Calculated properties

HISS run on rhombohedral Tl2YNaCl6 (R-3, No. 148) finished: calculated maximum gap around the Fermi energy = 5.635 eV, calculated energy of the lowest unoccupied state relative to the highest occupied state = 5.635 eV
MS2 run on tetragonal BiCa4Te2Br (I4/mmm, No. 139) finished: calculated maximum gap around the Fermi energy = 1.350 eV, calculated energy of the lowest unoccupied state relative to the highest occupied state = 1.350 eV
r²SCAN run on tetragonal Zn5SrBa4 (P4/mmm, No. 123), (110) slab, 11.2 Å thick film finished: work function = 2.5 eV
SCAN+rVV10 run on Ba2MgAl2As4 (C2/m), (010) surface, 8.1 Å film finished: electron affinity = 3.1 eV